First-principles data

When substitutional aluminum on the lanthanum site neighboring an oxygen self-interstitial (Al(La)–O(i)) in hexagonal La2O3 (charge +1, spin 1/2, about C1 symmetry, nucleus: O with 1 O at 1.34 Å and 5 La at 2.69 to 3.00 Å, 1.34 Å from the atom with the most spin) is calculated with r2SCAN on HSE06 geometries (remark: in a test radical the isotropic part was over 25% off the all-electron value), the Fermi contact hyperfine coupling a_iso of ¹⁷O is -38.7 MHz and the axial component of the ¹⁷O hyperfine tensor, (A∥ − A_iso)/2 is -49.8 MHz.
We ran r2SCAN-D4/SMD//B3LYP-D4 on the transformation of H2O plus TiF3(NH2) into NH3 plus TiF3(OH) under aqueous conditions (undissociated molecules at 1 mol/L in pure water, no explicit solvent) (remark: checked against only a few measurements) and found that its ΔG of reaction (25 °C) is -56.4 kJ mol⁻¹.
When an ordered monolayer of the silanetriol C12H28O3Si (O-H* + R-Si(OH)3 → O-Si(OH)2R* + H2O, R = dodecyl) on hydroxylated rutile SnO2(110), with 4.7 terminal OH and 4.7 bridging OH per nm² is calculated with r2SCAN+rVV10 on rev-vdW-DF2 geometries (remark: not checked against measurements; sensitive to the slab's thickness; the silanes aren't cross-linked; a small difference, which magnifies errors; at one density or more, includes a rearrangement of the surface), the differential reaction energy per molecule from 3.11 to 4.66 molecules/nm² (negative = favorable) is -0.8 eV.
We ran transition-state theory on r2SCAN+rVV10 on the reaction Si-O + HCl → Si-Cl + H-O of one molecule with one Si-O bond in amorphous-phase Al2SiO5 (at one 1.57 Å bond picked for a low transition state, with the attacked Si bonded to 4 O, and the leaving O to 1 Si and 1 Al at an angle of 134° to the bond) (remark: not checked against measurements; a learned potential made the glass; other bonds change too; the attacked bond doesn't fully break; no tunnelling or back reaction) and found that its log10 prefactor (s⁻¹, incl. ZPE term, 25 °C) is 11.6, its log10 prefactor (s⁻¹, incl. ZPE term, 400 °C) is 12.1 and its log10 prefactor (s⁻¹, incl. ZPE term, 900 °C) is 12.3.
We ran RPBE//rev-vdW-DF2 on the reaction WOF4* → WOF3* + F* on Si-terminated tetragonal WSi2(112) precovered with 12.1 O per nm² (1.24 nm² cell) (remark: the barrier may be too high, as the path starts above the reactants' lowest state; the surface itself rearranges; the layer rearranges into a higher form than its reference, and a lower one may exist; may include a further rebuilding of the surface; DFT didn't follow the whole path; an earlier saddle may be higher) and found that its apparent activation energy relative to the gas-phase reactant is 1.52 eV.
When Ta on Hf's site next to Y on Hf's site in HfO2 [Pca21] (charge -1, spin 1/2, about C1 symmetry, nucleus: O with 3 Hf at 2.13 to 2.25 Å and 1 Ta at 2.14 Å, 2.14 Å from the atom with the most spin) is calculated with PBEsol on HSE06 geometries (remark: the electron may be partly the host's own), the Fermi contact hyperfine coupling a_iso of ¹⁷O is 1.70 MHz, the axial component of the ¹⁷O hyperfine tensor, (A∥ − A_iso)/2 is -3.21 MHz and the net unpaired spin inside the atomic Voronoi polyhedron is 0.039 electrons.
When a Si dangling bond (backed by two Si and one Ge, a model of the Pb1 centre) near the interface of SiO2 on Si0.5Ge0.5(001) pseudomorphic to Si (1.0 Å into the Si0.5Ge0.5 from interface 1, total charge -1, reaction: Si-H + H in a bond of the channel → bare Si + H2) is calculated with DFT-r2SCAN (remark: one path at one site in one model; the bonds that change differ from those named; the products have a lower arrangement; only H's modes are counted; the same calculation in HSE06 missed its lab check), the ΔZPE of the forward barrier for H is -0.133 eV, the zero-point energy correction to the forward activation energy, with deuterium is -0.094 eV, the zero-point vibrational energy correction to the reverse activation barrier, ordinary hydrogen (¹H) is -0.064 eV, the ZPVE correction to the reverse reaction barrier with D is -0.045 eV, the ZPE correction to the reaction energy (H) is -0.069 eV and the change in reaction energy due to zero-point energy, deuterated is -0.049 eV.
We ran RPBE//rev-vdW-DF2 on CH3C(CH3)NC(CH3)NCH(CH2)CH2* on Al-terminated NiAl(100) (remark: the same calculation in rev-vdW-DF2 missed its lab check) and found that its E_f [CH4(g)/NH3(g)/H2(g) reference] is 7.66 eV.
We ran LAK on r2SCAN geometries on cubic BN (F-43m) with Sn at 6.25% of the B positions and a dopant density of 5.3 × 10²¹ /cm³ (periodic array of neutral dopants, at the undoped r2SCAN lattice, no spin-orbit coupling) (remark: the same calculation in HSE06 missed its lab check) and found that its computed energy gap change due to doping, between the band edges of host character is -0.471 eV.
We ran DD-r2SCAN on Hf on Al's site next to interstitial H in α-Al2O3 [R-3c] (net spin 1 μB at charge +1 and 0 μB at charge 0) (remark: one charge is never the lowest (negative U); such barriers missed their lab check, and real ones can be far lower) and found that its Marcus electron-capture barrier, q = +1 is 2.18 eV, its Eb,p (classical, CC diagram, q = 0 before capture) is 0.94 eV and its Marcus barrier height for hole trapping at the defect with charge 0 is 0.73 eV.
When the band of the Ge-H stretch of GeH bonded to Ge and two Si (one mode per cell) at the reacting site before the step O-H* + MoO2Cl2 → O-MoO2Cl* + HCl on Si0.5Ge0.5(100), with OH on each dimer's Si and H on its Ge, on alternate sides of the row (1.2 nm² cell) is calculated with DFT-PBEsol (remark: not checked against measurements; one random arrangement of the alloy; rough, from few k-points), the infrared intensity per cell, sum of the two in-plane polarizations is 45 km/mol.
We ran r2SCAN+rVV10//rev-vdW-DF2 on Pt(CH3)3Cp adsorbed on Si-terminated PtSi(011) (axes b < a < c) precovered with 5.7 Cl per nm² (1.58 nm² cell) (remark: the same calculation in rev-vdW-DF2 missed its lab check on clean surfaces; it binds differently on the clean surface) and found that its ΔE_ads relative to the clean surface (positive = weaker adsorption) is 0.57 eV.
When initially clean Cu2O(111) with 9.7 adsorbed HBr molecules per nm² (1.24 nm² cell) is calculated with r2SCAN+rVV10 (remark: a rebuilt layer, which a real surface needn't reach; from a provisional projection), the back-bond strength as mean ICOHP before modification, O–Cu bonds that stay intact at surface O bonding to 1 added H is -3.25 eV and the mean ICOHP of the intact O–Cu back bonds after modification, for surface O bonded to 1 added H is -2.51 eV.
When an O atom (bonded to 3 In and 1 Zn; 2.62 Å from the defect) at interstitial H (charge -1; as H on metal; nearest metals Zn at 1.9 Å, In at 1.9 Å, In at 2.1 Å, In at 3.1 Å and In at 3.2 Å) in amorphous In-Ga-Zn-O (In:Ga:Zn = 3:1:1) is calculated with DFT-r2SCAN (remark: not checked against measurements; a learned potential made the glass; usually not the lowest form at this charge; includes a lasting rearrangement of the glass; without the cell's charged background, about 0.2 eV higher per unit of positive charge; with the core hole its sign may differ), the initial-state O 1s binding energy relative to the average for oxygen in the defect-free film is -0.35 eV and the initial-state chemical shift of the O 1s XPS binding energy from the same atom's defect-free value is -0.24 eV.
We ran DFT-PBEsol on the band of the antisymmetric Al-N stretch of N bonded to two Al and two C (mixed with the skeletal bend at N bonded to two Al and two C; one mode per cell) at the reacting site after the step SiMe3* → SiMe2* + Me* (earlier: SiMe3(NMe2) dissociates at its bond to NMe2) on uncovered (111) face of aluminum (1.1 nm² cell) (remark: not checked against measurements; the product may have lower forms) and found that its IR intensity per cell from the dynamic dipole normal to the surface is 0.4 km/mol.
When Re on Ga's site in beta-Ga2O3 [C2/m] (charge +2, spin 1, on the Ga site with 6 O at a mean 2.00 Å, about C1 symmetry, nucleus: Ga with 4 O at 1.81 to 1.92 Å, 3.41 Å from the atom with the most spin) is calculated with PBEsol on HSE06 geometries (remark: the isotropic part lacks core polarization), the Fermi contact term for ⁶⁹Ga is 43.2 MHz and the ⁶⁹Ga anisotropic hyperfine parameter b (A∥ = a + 2b) is 2.48 MHz.